Computed values

Formula	Space group	System	Theory	Result	observed
ReFe15Pt40	P1	-	DFT (r2SCAN)	G-modulus 70 GPa; tensile modulus 190 GPa	-
UOs2	P6_3/mmc	-	DFT (r2SCAN)	ρ_calc 19.35 g cm⁻³; energy relative to competing phases 27 meV per atom; cohesive energy E_c 7.39 eV per atom; D(E_F) 1.13 per eV per atom	UOs2 (MgCu2 type (C15), Fd-3m): density 19.42 g/cm³ (297 K, X-ray powder diffraction)
Ti4N5	I4/m	dilute Tc solute	DFT (r2SCAN)	ΔH_sol(Tc on Ti site) -0.58 eV; heat of solution of technetium on the titanium sublattice at the solubility limit -0.27 eV; change in supercell volume on replacing one titanium atom with technetium 0.1 Å³	-
Zn2Sn2As3P	C2	-	DFT (r2SCAN)	E_form -0.26 eV per atom	-